DFT results

clean Ge(001)-2x1, reaction Si2H6(g) → Si2H5* + H* (dissociative adsorption) at the two atoms of one dimer (bare Ge and bare Ge), 2.56 nm² surface cell by r2SCAN+rVV10 → bond distance of the new Si-Ge bond in the product state 2.38 Å, bond distance of the new H-Ge bond in the product state 1.54 Å